Computed values

orthorhombic Th₃B₂N₃ [Cmmm] by r2SCAN+rVV10 -> incompressibility 195 GPa